Simulation summary

Q: What does PBEsol + spin-orbit coupling + Landauer transport give for the Σ83 (735)[11-2] symmetric tilt grain boundary in bcc W (remark: the same calculation in r2SCAN missed its lab check)?
A: The RA product is 1.44 fΩ m², the ⟨R⟩, average electron reflection probability is 52.9 % and the conductance per area from the Landauer formula is 0.3669 ×10¹⁵ S/m².

Task: estimate the ωB97X-D3(BJ) result for gaseous MoOCl⁺ (triplet, cation of: chlorooxomolybdenum).
Answer: ZPVE 0.112 eV

Q: What does HSE06 on r²SCAN geometries (VASP) give for arsenic at a substitutional silicon site at the extrinsic stacking fault on the (111) plane in Si (Fd3̄m) (defect charge 0, associated carrier present (high-doping regime), vs. its site in the bulk) (remark: not checked against measurements; the cell has little or no gap)?
A: The site energy at 1.2 Å from the fault center (cubic stacking) is 0.004 eV, the segregation energy in a hexagonally stacked layer 2.0 Å from the fault centre is 0.000 eV and the site energy at 5.1 Å from the fault center (cubic stacking) is -0.013 eV.

Q: What does r2SCAN give for an oxygen-on-carbon substitution complexed with an oxygen-on-carbon substitution (O_C–O_C) in 4H-SiC (P6₃mc) (4H polytype, charge 0, C1 symmetry, local vibrational mode: the 2nd highest of 2, in a phonon gap) (remark: its lab check passed, but had no case like this)?
A: The harmonic wavenumber ν̃ is 665 cm-1 and the vibrational frequency in the harmonic approximation with both oxygen atoms of the defect as oxygen-18 rather than oxygen-16 is 654 cm-1.

Q: What does r²SCAN+rVV10 give for an inhibitor layer of (dimethylamino)trimethylsilane (bound by SiMe3(NMe2) → SiC5H14N* + ½ H2) on clean Cu(110) (1.08 nm² supercell) (remark: this method missed its lab check on layers' densities and losses)?
A: The differential reaction energy per molecule between coverages of 0 and 0.9 nm⁻² is -1.01 eV, the differential reaction energy per molecule between coverages of 0.9 and 1.9 nm⁻² is -0.83 eV and the differential reaction energy per molecule between coverages of 1.9 and 2.8 nm⁻² is 0.73 eV.

Task: estimate the PBE0-D3(BJ)//ωB97X-D3(BJ) result for the gas-phase ion-pair formation e⁻ + SH(NMe2) → S(NMe2)⁺ + H⁻ + e⁻ (remark: not checked against measurements).
Answer: thermochemical threshold at 0 K 10.04 eV

Task: estimate the B2GP-PLYP-D3(BJ)//ωB97X-D3(BJ) result for electron-induced heterolytic cleavage of gas-phase Zn(OH) into the Zn cation and the OH anion (remark: not checked against measurements).
Answer: thermochemical threshold at 0 K 9.35 eV

Task: estimate the ωB97M-V//ωB97X-D3(BJ) result for the gas-phase ion-pair formation e⁻ + GeCl2(NEt2) → GeCl(NEt2)⁺ + Cl⁻ + e⁻ (remark: not checked against measurements).
Answer: thermochemical threshold at 0 K 6.48 eV